DFT results

Formula & Space group & System & Method & Remark & Result \\
\hline
amorphous SiO₂ surface with an OH density of 4.1 nm⁻² & - & MoO2Cl2 adsorbed on a full inhibitor layer of butyl(dimethylamino)dimethylsilane (bound by SiMe2(nBu)(NMe2) + H* → SiC6H15* + C2H7N; 2.1 per nm²), less one molecule per cell,, A = 1.45 nm² per cell & transition-state theory on HSE06-D3(BJ)//r2SCAN+rVV10 & not checked against measurements; one patch of a glass that a learned potential made; the slab has a lower form; with estimated vibrations & activation energy of non-dissociative desorption at 400 °C (Arrhenius) 0.65 eV; log10(k_des/s⁻¹) for molecular desorption at 250 °C 10.2; log10(k_des/s⁻¹) for molecular desorption at 400 °C 11.6; log10(k_des/s⁻¹) for molecular desorption at 550 °C 12.5 \\
Pd (palladium) & Fm3̄m, No. 225 & vacancy-trapped oxygen, exposed to O₂ gas at 1 bar, equilibrium vacancy population, compound formation suppressed & r2SCAN+rVV10 on rescaled r2SCAN geometries & not checked against measurements; run without spin, though r2SCAN would give the crystal moments & log₁₀ solubility of O (O/host atomic ratio) at 100 °C -17.2; log₁₀ solubility of O (O/host atomic ratio) at 400 °C -11.2; log₁₀ solubility of O (O/host atomic ratio) at 800 °C -8.3 \\
isolated system of one neutral nitrogen atom and one neutral neon atom & - & positive sign corresponds to δ+ on Ne, lowest electronic state obtained & scalar-relativistic r2SCAN & - & dipole moment at a separation of 0.07 Å -0.40 D; dipole moment at a separation of 0.1 Å -0.69 D; dipole moment at a separation of 0.125 Å -0.89 D; dipole moment at a separation of 0.15 Å -1.06 D; dipole moment at a separation of 0.2 Å -1.32 D; dipole moment at a separation of 0.25 Å -1.32 D \\
gas-phase dissociative ionization e⁻ + HfMeF2 → HfMeF + F⁺ + 2 e⁻ & - & - & CCSD(T)//ωB97X-D3(BJ) & not checked against measurements; the spin-orbit correction may lower a closed shell slightly too much & minimum energy thermochemically required for the reaction at 0 K 24.01 eV \\
ZrO₂ with the monoclinic P21/c structure, N incorporated on 3.12% of anion sites, O-site vacancies (1.56%) providing charge compensation & - & coherent with the polar phase's (001) plane at +2% biaxial strain, in its own energetically preferred orientation, Zr₃₂O₆₁N₂ simulation cell & PBEsol & not checked against measurements & mean strain-clamped static permittivity, electronic plus ionic 20.5; out-of-plane static dielectric constant at constant strain, long and twofold axes lying in the film plane 22.7; one third of the trace of the optical dielectric tensor 5.38; smallest principal component of the clamped static dielectric tensor 17.7; intermediate principal clamped static permittivity ε^S 21.2; largest eigenvalue of the static dielectric tensor at fixed strain 22.7 \\
(2×1)-reconstructed Si(100) with one H on every dimer atom after H→I exchange of 0.8 per nm² & - & reaction H(surface) + HI(g) → I(surface) + H2(g), surface area of 1.18 nm² per cell & HSE06//r2SCAN+rVV10 & r2SCAN+rVV10 missed its lab check on metals & mean reaction energy between zero coverage and this coverage -0.73 eV \\
gas-phase reaction BMe2(CF3) → BMe(CF3) + Me & - & - & PBE0-D3(BJ) & not checked against measurements & bond dissociation enthalpy at 298 K 441.3 kJ mol⁻¹; ΔS_rxn at 298 K and 1 bar 160 J/(mol K) \\
beta-trisilicon tetranitride & - & substitutional Ge impurity at the Si site (Ge_Si), charge -2, atom: N with 2 Si at 1.62 Å, 1.8 Å from the defect & PBEsol ΔSCF on r2SCAN geometries & such values missed their lab check & N 1s binding energy shift with respect to the corresponding site in the pristine bulk -3.39 eV; ΔEB(N 1s) relative to the perfect-crystal N site average -3.68 eV \\
interstitial O in amorphous In-Ga-Zn oxide (In:Ga:Zn = 5:1:6) & - & at a site where it rests at charge 0 as a peroxide ion, with O bonded to Zn at 2.05 Å, Zn at 2.16 Å, In at 2.22 Å, and O bonded to Zn at 1.94 Å, Zn at 2.24 Å, In at 2.32 Å, Zn at 2.46 Å & DD-PBE0 & a learned potential made the glass; not checked against measurements, and a related check on crystals missed; one site in one model & charge-state transition level (0/2-) under the CBM 1.01 eV; charge-state transition level (0/2-) referenced to the VBM 1.85 eV \\
zinc-blende Si₀.₅Ge₀.₅ & F4̄3m, No. 216 & substitutional Cd impurity at the Si site (Cd_Si), ordered-alloy cell, N↑ − N↓ equivalent to 2 μB with defect charge 0 and 1 μB with defect charge -1 & HSE06 & the spin is unsure; such values missed their lab check & effective phonon energy ħΩ in charge state 0, along the 0/-1 configuration coordinate 14 meV; lattice relaxation energy in charge state -1, starting from the relaxed structure of charge state 0 0.11 eV; SHR in charge state -1, from the geometry of charge state 0 6.0; effective phonon energy ħΩ in charge state -1, along the 0/-1 configuration coordinate 18 meV; PL band width W(0 K) for electron capture by the 0 state 0.08 eV \\
amorphous In-Ga-O with In:Ga = 1:1 & - & O atom (neighbours Ga at 1.86 Å (which has 4 O), Ga at 1.91 Å (5 O), In at 2.14 Å (5 O); 2.58 Å from the defect) at interstitial H (charge -1; as H on metal; nearest metals In at 1.8 Å, Ga at 2.1 Å, In at 2.3 Å, Ga at 3.3 Å and In at 3.4 Å) & r2SCAN ΔSCF & not checked against measurements; a learned potential made the glass; usually not the lowest form at this charge; without the cell's charged background, about 0.2 eV higher per unit of positive charge & O 1s binding energy relative to the average for oxygen in the defect-free film -0.67 eV \\
perovskite modification of SrTiO₃ & - & (001) film clamped to the lattice of BaSnO3, space group Ima2, pseudocubic axes a ≤ b & LDA & not checked against measurements; omits the quantum motion that keeps real SrTiO3 non-polar & mean polar displacement Δ_Ti along a 0.207 Å; mean Ti polar displacement ⟨ub⟩ 0.207 Å; mean polar off-centring of titanium along the c axis 0.000 Å \\
the reaction cyclo[C(CC)CCC(CH)CHCH]* → cyclo[C(C)CCC(CC)CHCH]* + H* on Ru(10-15) & - & - & harmonic transition-state theory on optB88-vdW//rev-vdW-DF2 & the same calculation in rev-vdW-DF2 missed its lab check on barriers & 200 °C forward rate constant, log10(k/s⁻¹) 4.9; 300 °C forward rate constant, log10(k/s⁻¹) 6.4; 400 °C forward rate constant, log10(k/s⁻¹) 7.4; log10 of the site-normalized backward rate constant in s⁻¹ at unit coverages, 300 °C 7.0 \\
tetragonal (P42/nmc) ZrO2 with Si on 9.38% of the cation sites & - & stress-free, one quasi-random Zr29Si3O64 cell & LDA & the same calculation in r2SCAN+rVV10 missed its lab check; the cell is held, and may deform if free & mean strain-clamped static permittivity, electronic plus ionic 31.9; smallest principal component of the clamped static dielectric tensor 28.4; intermediate principal clamped static permittivity ε^S 31.4; largest eigenvalue of the static dielectric tensor at fixed strain 35.8 \\
B1-phase AlN with Hf occupying 12.5% of the cation sites and 4.17% of the cation sites vacant for charge compensation & - & zero stress, one Al₄₀Hf₆N₄₈ special quasirandom structure (SQS) & r2SCAN+rVV10 & the same calculation in HSE06 missed its lab check & theoretical E_gap (counting any defect levels) 2.70 eV \\
Hf(NMe2)4 adsorbed on hydroxylated wurtzite ZnO(10-10), with 3.0 terminal OH, 3.0 bridging OH and 3.0 H2O per nm² & - & coverage 0.75 per nm², reacted: HfC8H25N4 (with H from the surface, on O) & HSE06-D3//r2SCAN+rVV10 & not checked against measurements; other products may be lower & energy of reactive adsorption from the gas phase, negative for exothermic adsorption -2.40 eV \\